Calculated properties

TaMo2NbS8 (space group #44) by optB88-vdW -> average volume per atom 19.2 Å^3/atom
BiSnCuIn (space group #156) by DFT-LDA -> electronic density of states near the Fermi level (within about 0.2 eV) 0.509 states/eV per atom, mean carrier speed at the Fermi energy 8.260 10⁵ m/s
PbCuBaO4 (space group #107) by SevenNet-l3i5 (machine-learned potential) (remark: without LO-TO splitting) -> highest Γ-point phonon frequency 482 cm⁻¹
TaTlLiP3 (space group #40) by GGA-PBEsol -> average volume per atom 19.0 Å^3/atom